- CdPb$_{4}$S$_{2}$Se$_{3}$ (Imm2): r2SCAN (remark: doubtful) directionally averaged hole effective mass (harmonic mean) 0.730 m_0
- BaAgAuS$_{2}$ (Cmme): r²SCAN+SOC directionally averaged hole effective mass (harmonic mean) 0.382 m_0
- K$_{2}$Li$_{2}$SnSe$_{4}$ (C2/m): SOGGA (remark: doubtful) directionally averaged hole effective mass (harmonic mean) 0.530 m_0
- MgZn4Se4Te (Imm2): PBEsol directionally averaged hole effective mass (harmonic mean) 0.610 m_0, Voigt–Reuss–Hill shear modulus 22.85 GPa, E$_{Hill}$ 60.53 GPa, polycrystalline Poisson's ratio ν (Hill average) 0.325, polycrystalline P-wave velocity 4.195 km/s
- ScAsO$_{3}$ (R3m): r2SCAN directionally averaged hole effective mass (harmonic mean) 1.858 m_0
- LuSbO$_{4}$ (C2/m): r2SCAN (remark: doubtful) directionally averaged hole effective mass (harmonic mean) 5.958 m_0
- CdInAlO$_{4}$ (Imma): r²SCAN+D3(BJ)-ATM (remark: doubtful) directionally averaged hole effective mass (harmonic mean) 1.447 m_0
- TiSn$_{3}$C$_{4}$ (P3m1): rSCAN directionally averaged hole effective mass (harmonic mean) 0.438 m_0
- Ba$_{6}$TiO$_{8}$ (Fm$\bar{3}$m): PBEsol directionally averaged hole effective mass (harmonic mean) 0.985 m_0, Voigt–Reuss–Hill shear modulus 43.00 GPa, E$_{Hill}$ 110.3 GPa, C11 148.0 GPa, C12 52.87 GPa
- TiSnS$_{4}$ (P222$_{1}$): r2SCAN (remark: doubtful) directionally averaged hole effective mass (harmonic mean) 2.491 m_0
- CsBeCl$_{3}$ (Cmc2$_{1}$): r2SCAN directionally averaged hole effective mass (harmonic mean) 2.363 m_0
- Cs$_{2}$KAc$_{3}$Te$_{6}$ (C2/m): r2SCAN directionally averaged hole effective mass (harmonic mean) 0.534 m_0, maximum phonon frequency at Γ (simulation cell) 119.9 cm-1, alloy formation enthalpy from the R$\bar{3}$m parent compounds CsAcTe$_{2}$ and KAcTe$_{2}$ 10.47 meV per atom
- AlSiO3 (P-31m): MS-PBEl directionally averaged hole effective mass (harmonic mean) 0.852 m_0
- Bi4 S1 Se1 Te4 (No. 8): mTASK directionally averaged hole effective mass (harmonic mean) 0.298 m_0
- AuSiAs (R3m): OFR2 directionally averaged hole effective mass (harmonic mean) 0.265 m_0
- AlGeTe$_{3}$ (P$\bar{3}$1m): vdW-DF3-opt2 directionally averaged hole effective mass (harmonic mean) 0.308 m_0
- Ga$_{2}$Al$_{2}$BiSb$_{3}$ (C2): r²SCAN+rVV10 directionally averaged hole effective mass (harmonic mean) 0.101 m_0, alloy formation enthalpy from the I$\bar{4}$2d parent compounds GaAlBi$_{2}$ and GaAlSb$_{2}$ 3.344 meV per atom
- WMoSe$_{2}$S$_{2}$ (P1): GFN1-xTB (tight binding) (remark: doubtful: it relaxed to a cell whose proportions differ from the given one's by over 8%) directionally averaged hole effective mass (harmonic mean) 0.926 m_0, Voigt–Reuss–Hill shear modulus 33.36 GPa, E$_{Hill}$ 83.07 GPa, maximum phonon frequency at Γ (simulation cell) 404.3 cm-1, alloy formation enthalpy from the Cm parent compounds WMoSe$_{4}$ and WMoS$_{4}$ -24.77 meV per atom, polycrystalline Poisson's ratio ν (Hill average) 0.245
- Cs2Rb2CdP2 (R-3m): optB88-vdW directionally averaged hole effective mass (harmonic mean) 1.228 m_0
- BaWS$_{4}$ (I4$_{1}$/amd): r2SCAN directionally averaged hole effective mass (harmonic mean) 2.403 m_0
- Sc$_{3}$InY$_{2}$N$_{6}$ (P3m1): TASK directionally averaged hole effective mass (harmonic mean) 0.641 m_0
- BeHg$_{3}$S$_{2}$Se$_{2}$ (Fmm2): HSE06 directionally averaged hole effective mass (harmonic mean) 0.196 m_0, alloy formation enthalpy from the P$\bar{4}$m2 parent compounds Be$_{2}$SSe and Hg$_{2}$SSe 25.41 meV per atom
- Li2ScYSe4 (P2/m): r2SCAN directionally averaged hole effective mass (harmonic mean) 0.623 m_0
- Pb2SiS4 (P21/m): r2SCAN (remark: doubtful: two programs disagree under PBEsol) directionally averaged hole effective mass (harmonic mean) 0.674 m_0